Calculated properties

Task: estimate the HISS + one-dimensional multiphonon theory with HSE06 coupling result for interstitial H in β-silicon nitride (total magnetic moment 1 μB for q = 0 and 0 μB for q = -1, metastable configuration at q = 0) (remark: one charge is never the lowest (negative U); from an extrapolated curve; near or past the s-wave limit, so it only shows fast capture; such values missed their lab check badly, and real capture can be far faster).
Answer: σp (direct multiphonon, 300 K, q = -1) 7e-14 cm²